DFT results

Crystal; Symmetry; System; Functional; Remark; Result
molybdenum(IV) sulfide; -; primary knock-on molybdenum atom, 2H polytype, bonded to 6 S, 150-atom cell at 0 K, at r2SCAN+rVV10's lattice, kicked about 3° off [0001], 48° from pointing at a bonded neighbour, on a line that passes 0.2 Å from the S atom 4.7 Å ahead; r2SCAN molecular dynamics; not checked against measurements; energy stored in the relaxed damage (after a recoil of 17.2 eV) 7.30 eV
disilicon dinitride oxide; -; primary knock-on oxygen atom, sinoite structure, axes c < b < a, bonded to 2 Si, 200-atom cell at 0 K, kicked about 3° off [001], 79° from pointing at a bonded neighbour, on a line that passes 0.2 Å from the O atom 4.8 Å ahead, one trajectory after a recoil of 17.2 eV; PBEsol on r2SCAN geometries; not checked against measurements; energy stored in the relaxed damage 7.91 eV
indium gallium zinc oxide; -; primary knock-on oxygen atom, layered, Ga/Zn-ordered structure, axes b < a < c, bonded to 1 Ga and 3 In, 182-atom cell at 0 K, kicked along [-1 0.76 0.51], 20° from pointing at a bonded neighbour, on a line that passes 0.8 Å from the In atom 2.1 Å ahead, one trajectory after a recoil of 29.7 eV; r2SCAN; "not checked against measurements; may depend on the k-points and the cell's size"; energy stored in the relaxed damage 6.12 eV
tungsten(IV) selenide; -; primary knock-on selenium atom, 2H polytype, bonded to 3 W, 150-atom cell at 0 K, at r2SCAN+rVV10's lattice, kicked about 3° off [000-1], 128° from pointing at a bonded neighbour, on a line that passes 0.2 Å from the W atom 4.9 Å ahead, one trajectory after a recoil of 46.9 eV; PBEsol on r2SCAN geometries; "not checked against measurements; run without spin, though a magnetic state lies lower"; energy stored in the relaxed damage 7.92 eV
antimony tritelluride; -; primary knock-on antimony atom, tetradymite structure, bonded to 6 Te, 140-atom cell at 0 K, at r2SCAN+rVV10's lattice, kicked along [-0.84 1 -0.16 -0.28], 14° from pointing at a bonded neighbour, on a line that passes 0.8 Å from the Te atom 3.1 Å ahead, one trajectory after a recoil of 10.9 eV; HSE06 on r2SCAN geometries; not checked against measurements; energy stored in the relaxed damage 0.97 eV
gallium(III) nitride; P6_3mc; primary knock-on gallium atom, wurtzite structure, bonded to 4 N, 192-atom cell at 0 K, kicked along [0.91 -0.22 -0.69 -1], 48° from pointing at a bonded neighbour, on a line that passes 0.9 Å from the N atom 4.5 Å ahead; r2SCAN molecular dynamics; not checked against measurements; energy stored in the relaxed damage (after a recoil of 29.7 eV) 11.36 eV
BN; F-43m; recoiling B atom, bonded to 4 N, 184-atom cell at 0 K, kicked along [-1 -0.72 0.65], 11° from pointing at a bonded neighbour, on a line that passes 0.3 Å from the N atom 1.5 Å ahead, one trajectory after a recoil of 35.7 eV; PBEsol on r2SCAN geometries; not checked against measurements; energy stored in the relaxed damage 13.91 eV
gallium(III) phosphide; F-43m; primary knock-on phosphorus atom, bonded to 4 Ga, 144-atom cell at 0 K, kicked along [0.75 0.4 1], 54° from pointing at a bonded neighbour, on a line that passes 1.3 Å from the P atom 3.6 Å ahead, one trajectory after a recoil of 14.3 eV; r2SCAN; not checked against measurements; energy stored in the relaxed damage 3.68 eV
gallium(III) antimonide; F-43m; primary knock-on antimony atom, bonded to 4 Ga, 144-atom cell at 0 K, kicked along [1 0.08 0.09], 55° from pointing at a bonded neighbour, on a line that passes 1.6 Å from the Ga atom 4.8 Å ahead, one trajectory after a recoil of 13.1 eV; PBEsol on r2SCAN geometries; "not checked against measurements; the atoms were still rearranging at a trajectory's end"; energy stored in the relaxed damage 1.22 eV